| Compound | Symmetry | Case | Functional | Surface energy [J/m2] |
|---|---|---|---|---|
| VGe2 | P6222 | (0001) surface | r²SCAN | 1.42 |